DFT results

Formula  Space group  System  Functional  Remark  Energy of formation [eV]
TaPt  #129  neutral Ta-on-Pt antisite defect (Ta<sub>Pt</sub>), 32-atom cell, Pt-rich  TM  doubtful: it includes the strain energy of another functional's geometry  3.25